BEEF-vdW gives a neutral Ag vacancy in a sheet of AgBrCl (36-atom cell) a DOS within ~0.4 eV of E<sub>F</sub> of 0.729 states/eV per atom.